[MACE-MPA-0 (machine-learned potential)] La2Ni2Zn (space group Immm), (100) surface, 8.6 Å film: surface energy = 0.9 J/m^2
[SCAN+rVV10] BaAg3Sb2 (space group C2/m), (1 1 0) slab, 13.2 Å film (remark: doubtful: it includes the strain energy of another functional's geometry): surface energy = 0.7 J/m^2
[DFT-r2SCAN] Ti2VSi2Ge (space group Cmmm), (0 1 0) slab, 4.3 Å film: surface energy = 1.1 J/m^2
[DFT-r2SCAN] BaAu3Si (space group R3m), (11-20) slab, 13.5 Å film (remark: doubtful: the cells may differ in a second way, such as a distortion that only some of them made, so their differences needn't come from the stated change): surface energy = 0.8 J/m^2
[DFT (LDA)] Ni2Cu7 (space group P-31m), (10-10) slab, 15.0 Å film (remark: doubtful: it includes the strain energy of another functional's geometry): surface energy = 2.4 J/m^2
[DFT-r2SCAN] SnGeSeTe (space group R3m), (010) surface, 4.2 Å film (remark: doubtful: it includes the strain energy of another functional's geometry): surface energy = 0.2 J/m^2
[DFT (LDA)] SnPtO4 (space group Cmmm), (1 0 0) slab, 6.5 Å film (remark: doubtful: it includes the strain energy of another functional's geometry): surface energy = 1.6 J/m^2
[mBEEF] TiPd4 (space group I4/m), (0 0 1) slab, 3.8 Å film (remark: doubtful: it includes the strain energy of another functional's geometry): surface energy = 1.6 J/m^2
[HISS] SrNi2Si2 (space group I4/mmm), (1 0 1) slab, 3.7 Å film (remark: doubtful: it includes the strain energy of another functional's geometry): surface energy = 1.2 J/m^2
[DFT-r2SCAN] Sr2CdO3 (space group P-3m1), (10-10) slab, 9.2 Å film: surface energy = 1.4 J/m^2
[BLYP] NbPd (space group P4/mmm), (1 1 0) slab, 7.9 Å film (remark: doubtful: it includes the strain energy of another functional's geometry): surface energy = 1.5 J/m^2
[DFT-HSE06] Sr5Ca2 (space group C2/m), (010) surface, 8.7 Å film (remark: doubtful: it includes the strain energy of another functional's geometry): surface energy = 0.4 J/m^2
[PBEsol+SOC] MnFe2Al3 (space group P4/mmm), (101) surface, 5.4 Å film: surface energy = 2.5 J/m^2
[MS1] KTlCdSnTe4 (space group I222), (0 1 0) slab, 12.6 Å film (remark: doubtful: it includes the strain energy of another functional's geometry): surface energy = 0.1 J/m^2
[DFT-PBEsol] La5Ag4Al (space group P4/mmm), (1 0 1) slab, 11.0 Å film: surface energy = 1.1 J/m^2
[DFT-PBEsol] BeHgS2 (space group I-42d), (1 1 0) slab, 3.8 Å film: surface energy = 0.4 J/m^2